Computed values

## high-pressure clinoenstatite (magnesium metasilicate) (C2/c, monoclinic), shear strain of +3.6% between the [001] and [010] directions
TASK results
CBM effective mass: 0.46 m_e

## Cu2HgSiS2TeSe (P1, triclinic), -4.5% biaxial (001) strain at constant perpendicular cell length
PBEsol results
CBM effective mass: 0.13 m_e